Simulation summary

Sn8AgAu (C222, orthorhombic), +1.5% (001) biaxial strain by DFT-PBEsol => avg. in-plane stress (+ = tension) 0.931 GPa
HfWO5 (Cm), +1% biaxial strain in the (100) plane, other dimensions held by DFT-PBEsol => avg. in-plane stress (+ = tension) 3.680 GPa
ordered MoS0.25Se0.25Te1.5 (P3m1, trigonal), +3% (10-10) biaxial strain by rev-vdW-DF2 => avg. in-plane stress (+ = tension) 2.368 GPa
Nb2Hf3O10 (I4/mmm, tetragonal), -2.4% (001) biaxial strain by DFT-PBEsol => avg. in-plane stress (+ = tension) -15.61 GPa
SnGe3Se3Te (Pm), -4.5% biaxial strain in the (001) plane by rev-vdW-DF2 => avg. in-plane stress (+ = tension) -2.635 GPa
4H-Ge, (0001) biaxial strain, ε∥ = +2%, ε⊥ = 0 by DFT-PBEsol => avg. in-plane stress (+ = tension) 3.100 GPa
In8CuAg3 (C222, orthorhombic), -3% (001) biaxial strain by DFT (r2SCAN) => avg. in-plane stress (+ = tension) -5.077 GPa
B20 CoSi (P213, cubic), -1.5% (001) biaxial strain by WC (remark: doubtful) => avg. in-plane stress (+ = tension) -6.844 GPa
Ge2Sb2Te5 (Cm, monoclinic), -1% (001) biaxial strain by DFT-PBE => avg. in-plane stress (+ = tension) -0.874 GPa
chalcopyrite ZnSiAs2 (I-42d, tetragonal), -1% (100) biaxial strain by DFT-PBEsol (remark: doubtful) => avg. in-plane stress (+ = tension) -1.417 GPa
ZrCuHg2 (F-43m), +3% biaxial strain in the (001) plane, other dimensions held by DFT-PBEsol (remark: doubtful) => avg. in-plane stress (+ = tension) 6.374 GPa
Al3B5N8 (C2), +3% biaxial strain in the (100) plane by rev-vdW-DF2 => avg. in-plane stress (+ = tension) 17.89 GPa
Au3InBi (P2/m), -1% biaxial strain in the (001) plane by DFT-PBEsol => avg. in-plane stress (+ = tension) -0.721 GPa
zinc-blende GaSb, +1.6% (110) biaxial strain by revPBE (remark: doubtful) => avg. in-plane stress (+ = tension) 1.448 GPa
MoReO6 (P6/mmm, hexagonal), (10-10) biaxial strain, ε∥ = +3%, ε⊥ = 0 by DFT-PBEsol => avg. in-plane stress (+ = tension) 12.80 GPa
chalcopyrite AgGaSe2 (I-42d), +4.5% biaxial strain in the (001) plane, other dimensions held by DFT-PBEsol => avg. in-plane stress (+ = tension) 4.835 GPa